Computed values

| Formula | System | Functional | Remark | q_Bader(molecule) [e] | r_max (longest bond in the molecule) [Å] | Δr_max of the host atoms [Å] | Glass-network distortion energy ΔE_dist [eV] |
|---|---|---|---|---|---|---|---|
| hydrogenated amorphous carbon (a-C:H, 36 at.% H, C96H54 cell) | one CO2 molecule, static, min.-energy site, 1 cell, d(center–nearest atom) = 2.8 Å in pristine glass, min. contact d(O···H) = 2.45 Å | r²SCAN+rVV10 | the glass is a bond-switching model; for the intact gas, which may also react with the glass | -0.04 | 1.170 | 0.14 | 0.01 |